Simulation summary

1. HfTi4CN4 in R3m, biaxially strained by -0.75% in the (0001) plane: PET-OMAD-S (machine-learned potential) energy relative to the unstrained cell 1.533 meV/atom, mean in-plane stress, positive in tension -3.386 GPa
2. Sn2GeSi in P-4m2: r2SCAN+rVV10 lowest optical phonon at the zone centre (negative if imaginary) 60.78 cm⁻¹
3. Mo2Se3Te in P3m1, under biaxial strain of -3% in the (0001) plane, other dimensions fixed: PBE+D3(BJ) mean distance to the nearest neighbour 2.543 Å, shortest distance from Te to its first shell of neighbours 2.691 Å, longest distance from Te to its first shell of neighbours 2.691 Å
4. strontium zirconium ruthenium oxide (Sr2ZrRuO6) in P4/mmm: DFT (PBEsol) (remark: not the ground state; doubtful: a missing or small moment may come from starting with too little spin, or none) density of states within about 0.2 eV of the Fermi level 0.400 states/eV per atom, spin polarisation near the Fermi level 11.09 %, largest spin moment on one atom 0.577 μB